At the PBEsol level, a (101) film of Ti5Sb3 (about 7 Å thick, with Hf for the outermost Ti) shows a work function of 3.9 eV.

At the r2SCAN level, a gallium dopant on an aluminum site in rhombohedral Mg3Zn8Al in R3m (1 in 4) (remark: doubtful) shows a density of states within about 0.4 eV of the Fermi level of 0.247 states/eV per atom.

According to HISS, the (010) facet of monoclinic Sn6SSe5 in C2/m (12.6 Å film) has an ionization energy of 5.0 eV.

At the r2SCAN+rVV10 level, a cadmium dopant on a copper site in tetragonal Rb2Cu2TiS4 in P42/mcm (1 in 8) shows a substitution energy of 1.2 eV.